First-principles data

Ba$_{3}$B$_{2}$S$_{6}$ in C2/c was studied in r2SCAN+rVV10, where its Ba a-axis RMS displacement at 298 K equals 0.105 Å, its b-axis RMS displacement of Ba at 298 K equals 0.112 Å, its square root of the c-axis mean-square displacement (MSD) of Ba at 298 K equals 0.109 Å, its B a-axis RMS displacement at 298 K equals 0.107 Å, its b-axis RMS displacement of B at 298 K equals 0.103 Å and its square root of the c-axis mean-square displacement (MSD) of B at 298 K equals 0.106 Å.
BiCrTeO$_{6}$ in P-31c was studied in r2SCAN+U, where its square root of the c-axis mean-square displacement (MSD) of Bi at 298 K equals 0.073 Å, its square root of the mean-square displacement (MSD) of Bi along an axis normal to c at 298 K equals 0.077 Å, its square root of the c-axis mean-square displacement (MSD) of Cr at 298 K equals 0.072 Å, its square root of the mean-square displacement (MSD) of Cr along an axis normal to c at 298 K equals 0.057 Å, its square root of the c-axis mean-square displacement (MSD) of Te at 298 K equals 0.064 Å and its square root of the mean-square displacement (MSD) of Te along an axis normal to c at 298 K equals 0.053 Å.
Within r2SCAN meta-GGA, La$_{2}$SnO$_{5}$ in Pnma is found to have an O a-axis RMS displacement at 298 K of 0.117 Å, a b-axis RMS displacement of O at 298 K of 0.093 Å and a square root of the c-axis mean-square displacement (MSD) of O at 298 K of 0.099 Å.
monoclinic Li$_{2}$Co(SO$_{4}$)$_{2}$ was studied in r2SCAN+U, where its S a-axis RMS displacement at 298 K equals 0.079 Å, its b-axis RMS displacement of S at 298 K equals 0.079 Å, its square root of the c-axis mean-square displacement (MSD) of S at 298 K equals 0.085 Å, its O a-axis RMS displacement at 298 K equals 0.108 Å, its b-axis RMS displacement of O at 298 K equals 0.100 Å and its square root of the c-axis mean-square displacement (MSD) of O at 298 K equals 0.109 Å.
Within r2SCAN meta-GGA, CoSi3P3 in P21 is found to have a Co a-axis RMS displacement at 298 K of 0.054 Å, a b-axis RMS displacement of Co at 298 K of 0.054 Å, a square root of the c-axis mean-square displacement (MSD) of Co at 298 K of 0.055 Å, a Si a-axis RMS displacement at 298 K of 0.067 Å, a b-axis RMS displacement of Si at 298 K of 0.068 Å and a square root of the c-axis mean-square displacement (MSD) of Si at 298 K of 0.066 Å.
Within r2SCAN meta-GGA, CsBiO$_{2}$ in C2/c is found to have an O a-axis RMS displacement at 298 K of 0.137 Å, a b-axis RMS displacement of O at 298 K of 0.211 Å and a square root of the c-axis mean-square displacement (MSD) of O at 298 K of 0.115 Å.
Cr2S3 in P21/m was studied in r2SCAN meta-GGA, where its Cr a-axis RMS displacement at 298 K equals 0.079 Å, its b-axis RMS displacement of Cr at 298 K equals 0.071 Å, its square root of the c-axis mean-square displacement (MSD) of Cr at 298 K equals 0.078 Å, its S a-axis RMS displacement at 298 K equals 0.078 Å, its b-axis RMS displacement of S at 298 K equals 0.075 Å and its square root of the c-axis mean-square displacement (MSD) of S at 298 K equals 0.081 Å.
Sc$_{2}$Ti$_{2}$O$_{7}$ in C2/m was studied in r2SCAN meta-GGA, where its O a-axis RMS displacement at 298 K equals 0.082 Å, its b-axis RMS displacement of O at 298 K equals 0.104 Å and its square root of the c-axis mean-square displacement (MSD) of O at 298 K equals 0.098 Å.
Ga$_{2}$Al$_{2}$Sb$_{2}$O$_{9}$ in Pbam was studied in r2SCAN meta-GGA, where its Ga a-axis RMS displacement at 298 K equals 0.064 Å, its b-axis RMS displacement of Ga at 298 K equals 0.064 Å, its square root of the c-axis mean-square displacement (MSD) of Ga at 298 K equals 0.064 Å, its Al a-axis RMS displacement at 298 K equals 0.067 Å, its b-axis RMS displacement of Al at 298 K equals 0.066 Å and its square root of the c-axis mean-square displacement (MSD) of Al at 298 K equals 0.058 Å.
Li(O$_{2}$)$_{4}$ in R-3m was studied in r2SCAN+rVV10, where its square root of the c-axis mean-square displacement (MSD) of Li at 298 K equals 0.127 Å, its square root of the mean-square displacement (MSD) of Li along an axis normal to c at 298 K equals 0.169 Å, its square root of the c-axis mean-square displacement (MSD) of O at 298 K equals 0.135 Å and its square root of the mean-square displacement (MSD) of O along an axis normal to c at 298 K equals 0.178 Å.
CaMg2Ti2O7 in Cmc21 was studied in r2SCAN meta-GGA, where its Ca a-axis RMS displacement at 298 K equals 0.073 Å, its b-axis RMS displacement of Ca at 298 K equals 0.082 Å, its square root of the c-axis mean-square displacement (MSD) of Ca at 298 K equals 0.078 Å, its Mg a-axis RMS displacement at 298 K equals 0.073 Å, its b-axis RMS displacement of Mg at 298 K equals 0.083 Å and its square root of the c-axis mean-square displacement (MSD) of Mg at 298 K equals 0.083 Å.
eldfellite-type NaV(SO$_{4}$)$_{2}$ was studied in r2SCAN+U, where its S a-axis RMS displacement at 298 K equals 0.088 Å, its b-axis RMS displacement of S at 298 K equals 0.099 Å, its square root of the c-axis mean-square displacement (MSD) of S at 298 K equals 0.097 Å, its O a-axis RMS displacement at 298 K equals 0.118 Å, its b-axis RMS displacement of O at 298 K equals 0.130 Å and its square root of the c-axis mean-square displacement (MSD) of O at 298 K equals 0.121 Å.
Within r2SCAN+rVV10, Te in R-3 is found to have a square root of the c-axis mean-square displacement (MSD) of Te at 298 K of 0.144 Å and a square root of the mean-square displacement (MSD) of Te along an axis normal to c at 298 K of 0.130 Å.
layered double perovskite Cs$_{4}$CdSb$_{2}$Cl$_{12}$ was studied in r2SCAN+rVV10, where its square root of the c-axis mean-square displacement (MSD) of Cl at 298 K equals 0.188 Å and its square root of the mean-square displacement (MSD) of Cl along an axis normal to c at 298 K equals 0.196 Å.
Within r2SCAN meta-GGA, Sr$_{3}$MgPtO$_{6}$ in R-3c is found to have a square root of the c-axis mean-square displacement (MSD) of O at 298 K of 0.080 Å and a square root of the mean-square displacement (MSD) of O along an axis normal to c at 298 K of 0.083 Å.
Cs2NaAsO4 in P21/m, No. 11 was studied in r2SCAN meta-GGA, where its Cs a-axis RMS displacement at 298 K equals 0.145 Å, its b-axis RMS displacement of Cs at 298 K equals 0.139 Å, its square root of the c-axis mean-square displacement (MSD) of Cs at 298 K equals 0.130 Å, its Na a-axis RMS displacement at 298 K equals 0.119 Å, its b-axis RMS displacement of Na at 298 K equals 0.125 Å and its square root of the c-axis mean-square displacement (MSD) of Na at 298 K equals 0.124 Å.